DFT results

RPBE predicts that in-plane Ta diffusion in the Σ5 (310)/[001] symmetric tilt GB of BCC Mo (remark: the same calculation in r2SCAN missed its lab check) has a Ta_Mo–V_Mo pair migration barrier along [001] of 1.73 eV and a Ta_Mo–V_Mo pair migration barrier along [13̄0] of 1.74 eV.